Computed values

CoGe2Ni3Si2 (space group No. 6), +1.5% uniaxial strain along [001] | r²SCAN | largest Co–ligand distance in the first coordination shell 2.843 Å
Ga2PSb (space group No. 115) | PBEsol | softest optical mode frequency at q = 0 (negative if unstable) 72.40 cm⁻¹
BiCl (space group C2/m) | r²SCAN+D4 | hole conductivity effective mass (directional harmonic mean) 0.333 m0
HfO5W (space group No. 8) | PBEsol (remark: without LO-TO splitting) | ω_max(Γ) 907 cm⁻¹